Computed values

Compound	System	Method	Remark	Result
single-silanol-terminated (101) surface of α-cristobalite SiO2 with a hydroxyl density of 4.9 nm⁻²	etch step (*NH)SiF3 + HCl(g) → *NH2 + SiClF3(g) (HCl breaking the last Si-N back bond), 1.63 nm² surface cell	r2SCAN+rVV10	the reference surface relaxed to a lower form; the saddle covers only a later part of the step	change in outward dipole moment per cell from the initial surface to the transition state 0.02 e Å
hydroxylated alpha-phase Al2O3(1-102) carrying 4.1 on-top OH and 4.1 bridging OH per nm²	etch step *Al + *OH + HF(g) → *Al-F + H2O(g) (HF turning OH into H2O), 1.22 nm² surface cell	r2SCAN+rVV10	-	Δμ⊥ per cell (outward positive, post-step minus pre-step surface, any gas product gone) -0.26 e Å
bare β-Si3N4(0001)	reaction AlMe2* → AlMe* + Me* (further dissociation; following AlMe3 → AlMe2* + Me*; the grafted Al is bonded to three N and one Si of the surface), 1.50 nm² supercell	r2SCAN+rVV10	a ligand had already left the adsorbed group, unlike in the equation; the starting fragment isn't quite the equation's	change in the supercell dipole normal to the surface (positive outward), products adsorbed vs. before the step 0.25 e Å